Calculations on Y$_{2}$InGe$_{2}$ (No. 127) with r2SCAN yield a bulk modulus of 74 GPa.

With r²SCAN+rVV10, we obtain for TiTa$_{4}$S$_{10}$ (No. 160) a bulk modulus of 52 GPa.

With r2SCAN, we obtain for InAl$_{2}$P$_{3}$ (No. 9) a bulk modulus of 83 GPa.

Calculations on C$_{4}$H$_{14}$CoN$_{2}$O$_{6}$P$_{2}$ (No. 15) with r²SCAN+rVV10 yield a bulk modulus of 23 GPa.